We ran HSE06-D3(BJ)//r²SCAN+rVV10 on the reaction [C5HF6O2]* + HfCp(NMe2)3 → NMe2* + [C5HF6O2]Hf(C5H5)(NMe2)2* (HfCp(NMe2)3 = (cyclopentadienyl)tris(dimethylamido)hafnium) at a full inhibitor layer of hexafluoroacetylacetone (enol) (bound by Hhfac + OH* → C5HO2F6* + H2O; 2.5 per nm²), less one molecule per cell, on a-HfO2 (6.7 OH/nm²) (surface cell area 1.19 nm²) (remark: not checked against measurements; one patch of a glass that a learned potential made; the reference layer relaxed to a lower form) and found that its E(adsorbed products) − E(separated reactants) is -0.17 eV.
We ran r²SCAN+rVV10 on the reaction MoOCl4 → MoCl4* + O* at a full inhibitor layer of butanethiol (bound by BuSH → C4H9S* + ½ H2; 5.9 per nm²) on bare Mo(110) surface (surface cell area 1.54 nm²) (remark: not checked against measurements; the inhibitors move aside, over an unknown barrier) and found that its E(adsorbed products) − E(separated reactants) is -2.14 eV.